When the aqueous equilibrium [Cd(C6H4O2)(H2O)3] + C6H4O2²⁻ ⇌ [Cd(C6H4O2)2(H2O)2]²⁻ + H2O (ligand, in any protonation state: catecholate) is calculated with PBE0-D3(BJ)/SMD//B3LYP-D4 with no outer waters (remark: the same calculation in ωB97M-V/SMD missed its lab check; the method's mean absolute error on like measurements is 10.0 log units), the log K for binding at 25 °C is 14.2. When the reaction Hf-O + CH3OH → Hf-OCH3 + H-O of one molecule with one Hf-O bond in HfSiO4 (amorphous) (for a single typical 2.11 Å bond, target Hf 6-fold coordinated by O, leaving O attached to 1 Si and 2 Hf at 92° and 135° to the bond) is calculated with r2SCAN+rVV10 (remark: a learned potential made the glass), the zero-point energy correction to the pre-reaction complex energy (relative to the free gas and the empty glass) is 0.17 eV. When Mg on Ga's site next to Mn on Ga's site in wurtzite GaN (P63mc) (charge 0, spin 3/2, about Cs symmetry, nucleus: Ga with 4 N at 1.94 to 1.98 Å, 3.17 Å from the atom with the most spin, mean of 2 alike) is calculated with HSE06 (remark: the isotropic part lacks core polarization), the Fermi contact term for ⁶⁹Ga is 13.0 MHz and the ⁶⁹Ga anisotropic hyperfine parameter b (A∥ = a + 2b) is 0.70 MHz. We ran PBEsol on S diffusion along the Σ13 (431)[-111] symmetric tilt grain boundary in fcc Cu (remark: the same calculation in r2SCAN missed its lab check) and found that its E_seg relative to the most stable bulk Cu site (negative = bound) is -1.01 eV. We ran CCSD(T)//ωB97X-D3(BJ) on the gas-phase dissociative electron attachment e⁻ + YCl3(OMe2) → YCl2(OMe2)⁻ (as loosely held pieces) + Cl (remark: not checked against measurements) and found that its thermodynamic energy threshold E_thr at 0 K is 4.97 eV. We ran r2SCAN on HSE06 geometries on Ni_Si in zincblende Si0.5Ge0.5 (F-43m) (an ordered alloy, charge -2, spin 1, about C3v symmetry, nucleus: Si with 4 Ge at 2.40 Å, 7.84 Å from the atom with the most spin, mean of 6 alike) (remark: the isotropic part lacks core polarization) and found that its isotropic HFCC of ²⁹Si is -5.19 MHz and its ²⁹Si anisotropic HFCC A_aniso (A∥ = A_iso + 2A_aniso) is -0.73 MHz. We ran r2SCAN+rVV10 on the band of the N-C stretch of CH3 bonded to N (mixed with the N-C stretch of CH2 bonded to C and N; C-C stretch of CH3 bonded to C; the higher in wavenumber of 2 such; one mode per cell) at the reacting site after the step O-H* + Hf(NEtMe)4 → O-Hf(NEtMe)3* + HNEtMe on Si(100)-(2×1) with 0.5 ML OH and 0.5 ML H (one of each on every dimer, OH all on one side of the row) (cell covering 1.2 square nanometres) (remark: the product may have lower forms) and found that its ⟨d⟩ of the stretching bonds is 1.455 Å, its longitudinal interatomic force constant (Cartesian IFC) of the bond is 19.1 eV/Å² and its portion of the band attributable to the stated motion is 39 %. When an O atom (bonded to 1 In, 1 Ga and 2 Zn; 3.78 Å from the defect) at interstitial H (charge -1; as a hydroxyl; nearest metals Zn at 2.6 Å, Zn at 2.6 Å, Zn at 2.6 Å, Ga at 2.6 Å and Zn at 2.8 Å) in amorphous phase of In-Ga-Zn-O with 1:3:6 cation stoichiometry is calculated with LAK on r2SCAN geometries (remark: such values missed their lab check; a learned potential made the glass; it may ionize in a larger cell; metals trap two of the electrons, and in HSE06 such forms are almost never as stable as charge +1; includes a lasting rearrangement of the glass), the ¹⁷O quadrupolar coupling constant C_Q is 1.83 MHz. We ran PBE0-D3(BJ)/SMD//B3LYP-D4 on H3PO4-mediated Sc–N bond scission in the ScN model cluster Sc(OH)F(H2O)-NHSc(OH)2(H2O) in water (pathway with the entering group first bound to the metal, at 1 M etchant with 3 more explicit waters) (remark: this method missed its lab check; the change with temperature is unreliable; the metal has fewer neighbors than in many solids, so may react far more easily than its film; the metal may hold too few waters; ωB97M-V's barriers on metals are below measured ones; forms with a further bridge, which can be much lower, were left out) and found that its log10 of the per-bond transition state theory rate in s⁻¹ at 80 °C in 1 M etchant is 5.3 and its log10 of the per-bond transition state theory rate in s⁻¹ at 160 °C in 1 M etchant is 6.6. When the gas-phase ligand-exchange reaction Sn(CH3)4 + Si2H6 → SnH(CH3)3 + CH3SiH2SiH3 is calculated with r2SCAN-D4//ωB97X-D3(BJ) (remark: not checked against measurements), the heat of reaction ΔH at 298 K is -15.9 kJ/mol. When an O atom (bonded to 2 In, 1 Ga and 1 Zn; 3.54 Å from the defect) at interstitial H (charge -1; as a hydroxyl; nearest metals Zn at 2.5 Å, Zn at 2.6 Å, In at 2.8 Å, Ga at 3.0 Å and In at 3.2 Å) in amorphous In-Ga-Zn oxide (In:Ga:Zn = 2:1:3) is calculated with LAK on r2SCAN geometries (remark: such values missed their lab check; a learned potential made the glass; it may ionize in a larger cell; metals trap two of the electrons, and in HSE06 such forms are almost never as stable as charge +1; includes a lasting rearrangement of the glass), the ¹⁷O quadrupolar coupling constant C_Q is 2.34 MHz. When a C atom (in C12H29N3Ta; bonded to 3 H and C; one of 7 alike) of the adsorbed product of the step Ta(NtBu)(NEt2)3 → Ta(NtBu)(NEt2)2* + NEt2* on bare TiN(100) (coverage 0.86 per nm²) is calculated with r2SCAN on r2SCAN+rVV10 geometries (remark: the product may have lower forms; the hole is probably overscreened in this small cell), the QTAIM charge of C in the presence of the core hole, including the hole's charge is -1.10 e and the adsorbate Bader electron gain in the core-hole state (overstates charge transfer) is 0.59. We ran rev-vdW-DF2 on the band of the bend of OH bonded to Si (the higher in wavenumber of 2 such; one mode per cell) at the reacting site after the step O-H* + Si(nPr)(OMe)3 → O-Si(OMe)3* + C3H8 on SiO2 (amorphous, surface OH: 4.1 nm⁻²) (cell covering 1.5 square nanometres) (remark: such values missed their lab check in r2SCAN+rVV10; one small patch, and a learned potential made the glass; the product may have lower forms) and found that its harmonic frequency is 1200 cm⁻¹. We ran B2GP-PLYP-D3(BJ)//ωB97X-D3(BJ) on the gas-phase dissociation SbH2(NiPr2) → SbH(NiPr2) + H (remark: not checked against measurements) and found that its dissociation energy at 0 K is 2.50 eV. We ran RPBE ΔSCF on r2SCAN+rVV10 geometries on a surface Ru atom (bonded to 9 Ru, and to C of the adsorbate; 1.2 Å below the adsorbate-free surface's top heavy atom) beside intact adsorbed CF3 on Ru(0001), with a quarter layer of O in hcp hollows (2×2) (coverage 0.99 per nm²) (remark: its lab check passed, but had no case like this) and found that its Ru 3d5/2 binding energy (referenced to the Fermi level, calibrated to one measured line) is 279.61 eV and its Ru 3d5/2 CLS relative to the substrate component is -0.39 eV. We ran DD-PBE0 on HSE06 geometries on the La_Zr–Ga_Zr complex in monoclinic zirconium dioxide (P21/c) (charge -1, spin 1/2, about C1 symmetry, nucleus: Zr with 7 O at 2.02 to 2.34 Å, 2.14 Å from the atom with the most spin) (remark: this charge is never the stable one) and found that its quadrupole interaction constant eQV_zz/h for zirconium-91 is -28.2 MHz and its atomic spin population (Voronoi partitioning) is -0.001 electrons. We ran PBEsol on diffusion of the interstitial F in bulk CsCl-type RhAl (remark: not checked against measurements) and found that its migration activation energy is 0.50 eV. We ran DD-RSH-CAM on Be_Ti in cubic STO (remark: a further charge may be stable) and found that its highest stable charge state is 2 e and its lower end of the stable charge-state range is -2 e. When an O atom (bonded to 3 Ga; 2.60 Å from the defect) at an O vacancy holding two H (charge +2; as one H on metal and a hydroxyl; the missing O was bonded to 2 In and 1 Ga; nearest metals Ga at 1.9 Å, In at 2.3 Å, In at 2.4 Å, In at 3.4 Å and Ga at 3.5 Å) in indium gallium oxide (amorphous, 1 In per 2 Ga) is calculated with LAK on r2SCAN geometries (remark: such values missed their lab check; a learned potential made the glass; includes a lasting rearrangement of the glass), the ¹⁷O quadrupolar coupling constant C_Q is 4.46 MHz. We ran RPBE//r2SCAN+rVV10 on the ligand transfer F* + HBr → Br* + HF, which hands Br to a top Al atom (originally bonded to 5 F) on α-AlF3(01-12) at its fivefold site (1.92 nm² cell) (remark: not checked against measurements; the ligand ends on another atom) and found that its energy change from the most tightly bound state found to the separated products is 0.93 eV. When Mo_i in α-aluminum oxide (overall spin moment 1 μB when the defect charge is +1, 0 μB when it is 0) is calculated with HISS + one-dimensional multiphonon theory with HSE06 coupling (remark: other routes probably dominate; depends on where the coupling is taken; such values missed their lab check badly, and real capture can be far faster), the electron capture cross section by direct multiphonon emission at 300 K for the defect in charge state +1 is 7.7e-19 cm². We ran B2GP-PLYP-D3(BJ)//ωB97X-D3(BJ) on the gas-phase ion-pair formation e⁻ + PH(NEtMe)2 → PH(NEtMe)⁻ + NEtMe⁺ (rearranged) + e⁻ (remark: not checked against measurements) and found that its thermodynamic energy threshold E_thr at 0 K is 7.32 eV. We ran DD-r2SCAN on S on As's site next to interstitial H in zinc-blende GaAs (F-43m) (net spin 0 μB at charge +2 and 1 μB at charge +1, in a metastable form at charge +1) (remark: one charge is never the lowest (negative U); the pair isn't bound at some charges) and found that its (2+/+) double donor level above the valence band is 0.87 eV and its (2+/+) double donor level below the conduction band is 0.48 eV. When an In atom (bonded to 5 O; to 6 O without the defect; 2.34 Å from the defect) at an O vacancy (charge +2; the missing O was bonded to 2 In and 2 Zn; nearest metals Zn at 2.3 Å, In at 2.3 Å, In at 2.3 Å, Zn at 2.8 Å and Zn at 3.2 Å) in amorphous phase of In-Ga-Zn-O with 1:1:2 cation stoichiometry is calculated with r²SCAN (remark: such values missed their lab check, which had only other elements; a learned potential made the glass), the indium-115 quadrupolar coupling C_Q is -226 MHz and the EFG asymmetry parameter η is 0.62.